Simulation summary

Fe3C2 [I4/mmm], (110) surface, 8.0 Å film | SevenNet-l3i5 (machine-learned potential) | surface energy per unit area 0.79 J m⁻²
HfZr₂S₆ (hafnium zirconium sulfide) [P-3m1], (10-10)-oriented surface, 8.1 Å thick | SCAN (remark: doubtful: it includes the strain energy of another functional's geometry) | surface energy per unit area 0.13 J m⁻²